DFT results

Interstitial Na at the threading edge (a-type) dislocation in GaN (P63mc) (Burgers vector 1/3⟨11-20⟩, line along [0001], glide plane (1-100), core structure: 5/7 ring, one defect per 10.4 Å of line) was studied in r²SCAN (remark: this method missed its lab check in Si), where its E_b to the dislocation (E_b > 0 attractive), E_F − E_VBM = 1.14 eV equals 3.33 eV and its E_b to the dislocation (E_b > 0 attractive), E_F − E_VBM = 1.99 eV equals 4.20 eV.